| Compound | Symmetry | Functional | Compression modulus [GPa] |
|---|---|---|---|
| Al2CaS2Se2 | No. 166 | r²SCAN+rVV10 | 36 |